DFT results

r2SCAN meta-GGA gives the (310) surface of Sn4GeSbI [I-4m2] (remark: perhaps lowered by a distortion) a surface energy of 0.4 J/m2.
r2SCAN meta-GGA predicts that the (104) surface of Pd4ZnAl3 [P4/mmm] has a surface energy of 1.4 J/m2.
r2SCAN+rVV10 predicts that the (011) surface of In3SbTe2 [Immm] has a surface energy of 0.5 J/m2.
r2SCAN meta-GGA predicts that the (001) surface of Ba3Zr2O7 [I4/mmm] has a surface energy of 0.6 J/m2.
r2SCAN meta-GGA gives the (02-21) surface of SrHg3Ti4O12 [R-3] a surface energy of 1.2 J/m2.
DFT (PBEsol) predicts that the (100) surface of MgPt2Be2 [P4_2/mnm] has a surface energy of 1.8 J/m2.
DFT (PBEsol) predicts that the (11-20) surface of ordered ZnZr0.75Ti0.25N2 [P3m1] has a surface energy of 1.8 J/m2.
r2SCAN meta-GGA gives the (01-18) surface of Cu(CO)(BF4) [R3m] a surface energy of 0.1 J/m2.
r2SCAN+rVV10 gives the (10-11) surface of HgIn4P4S [R3m] a surface energy of 0.9 J/m2.
r2SCAN meta-GGA predicts that the (102) surface of Fe2NiBe2Ga [P4/mmm] has a surface energy of 2.0 J/m2.
r2SCAN meta-GGA gives the (001) surface of MgB2C2 [Cmce] a surface energy of 1.6 J/m2.
r2SCAN+rVV10 gives the (01-13) surface of Al2HfS4 [P3m1] (remark: may be polar) a surface energy of 0.8 J/m2.
DFT (PBEsol) gives the (113) surface of LiSc2Zn4Al [P4/mmm] (remark: perhaps lowered by a distortion) a surface energy of 1.4 J/m2.
r2SCAN+rVV10 gives the (100) surface of Cs2NiTe2 [Pbam] (nonmagnetic calculation) a surface energy of 0.3 J/m2.
r2SCAN meta-GGA predicts that the (101) surface of Gd2Fe3Ni7 [C2/m] has a surface energy of 2.0 J/m2.
r2SCAN meta-GGA gives the (11-20) surface of Cs3Bi2V3O12 [R3c] a surface energy of 0.3 J/m2.
r2SCAN meta-GGA predicts that the (100) surface of MgAlSiP3 [C2221] has a surface energy of 1.2 J/m2.
r2SCAN meta-GGA gives the (100) surface of La2MgO4 [Pbam] (remark: may be polar) a surface energy of 1.6 J/m2.
r2SCAN meta-GGA gives the (321) surface of Hf3P4 [I-43d] a surface energy of 1.1 J/m2.
r2SCAN meta-GGA predicts that the (114) surface of AgP3 [I-42d] (remark: may be polar) has a surface energy of 0.6 J/m2.
r2SCAN meta-GGA predicts that the (110) surface of Bi2MoO6 [Pca21] has a surface energy of 0.6 J/m2.
r2SCAN+rVV10 predicts that the (11-20) surface of BaSrTi2O6 [R3m] has a surface energy of 1.4 J/m2.
r2SCAN meta-GGA gives the (10-11) surface of ThSi2 [P6/mmm] a surface energy of 1.0 J/m2.
r2SCAN meta-GGA gives the (11-2) surface of Cu5HgSn2Te4Se4 [P2] a surface energy of 0.4 J/m2.
r2SCAN+D4 gives the (100) surface of SbTeI [C2/m] a surface energy of 0.2 J/m2.
r2SCAN meta-GGA gives the (112) surface of RbTeO3 [I4mm] a surface energy of 0.4 J/m2.
r2SCAN meta-GGA predicts that the (104) surface of ordered PtHg0.25Zn0.75 [P4/mmm] has a surface energy of 1.3 J/m2.
r2SCAN meta-GGA gives the (100) surface of ScMgRuSb [F-43m] a surface energy of 0.7 J/m2.
r2SCAN meta-GGA predicts that the (010) surface of Ti3B3N [Cmcm] has a surface energy of 2.1 J/m2.
r2SCAN+rVV10 predicts that the (01-12) surface of TiSnCl6 [R-3] has a surface energy of 0.2 J/m2.
r2SCAN meta-GGA gives the (0001) surface of TaSi2N4 [P6_3/mmc] a surface energy of 0.1 J/m2.
r2SCAN+rVV10 predicts that the (10-11) surface of CsHg3Cd3GeAs3Se12 [R3] (remark: may be polar) has a surface energy of 0.5 J/m2.